compound  symmetry  case  theory  remark  substitution energy E_sub [eV]
NbPt₂Si₃  Pmc2₁  Zn substitutional on Si (next to 1 Nb, 5 Pt and 2 Si), 1/12 substitution  DFT-PBE  doubtful: it includes the strain energy of another functional's geometry  1.1
FeSi-type ruthenium monosilicide  P2₁3  As substitutional on Si, 1/16 substitution  rev-vdW-DF2  doubtful: it includes the strain energy of another functional's geometry  1.4